compound; symmetry; system; method; result
HfZrTa2Si2; -; slab cut parallel to the (100) plane, approx. thickness 8 Å, Mo instead of the outermost Ta; LDA; "density of states within about 0.2 eV of the Fermi level 1.097 states/eV per atom; spin polarisation near the Fermi level -0.28 %; largest spin moment on one atom 0.048 μB"
VB3(11-20) surface; R-3m; film thickness 4.4 Å; HSEsol; density of states within about 0.2 eV of the Fermi level 0.213 states/eV per atom